Calculated properties

Crystal	System	Functional	Remark	Adsorbate-induced shift in the spin moment of the FM slab [μB per molecule]
bare Co(0001)	ordered monolayer of the carboxylic acid C12H24O2 (R-COOH → RCOO* + ½ H2, R = undecyl), 3.81 molecules per nm², 1 per cell	r²SCAN+rVV10 on rev-vdW-DF2 geometries	not checked against measurements; uncertain by about 0.2 μB	0.3